AlH(CH3) adsorbed on the CH3-precovered (7.8 nm⁻²), Al/Ir-terminated IrAl(110) surface (surface cell area 1.02 nm²) was studied in rev-vdW-DF2 (remark: the surface itself rearranges; the layer rearranges into a higher form than its reference, and a lower one may exist), where its d(Al_ads–Ir_surf), shortest equals 2.38 Å, its shortest adsorbate-surface Al-Al bond length equals 2.91 Å, its d(H_ads–Ir_surf), shortest equals 1.64 Å, its aluminum–carbon bond length in the adsorbate equals 1.96 Å, its carbon–hydrogen bond length in the adsorbate equals 1.10 Å and its aluminum–hydrogen bond length in the adsorbate equals 1.99 Å.